| Compound | Symmetry | Case | Theory | Computed largest spacing between adjacent energy levels near the Fermi level [eV] | Computed HOMO-LUMO gap [eV] | Total magnetic moment per cell [μ_B] | Maximum site-projected spin moment [μ_B] |
|---|---|---|---|---|---|---|---|
| monoclinic CrGaF4 | C2/c, No. 15 | Zn_Ga, 1/6 substitution | HSE06 hybrid DFT | 1.704 | 0.282 | 19 | 2.976 |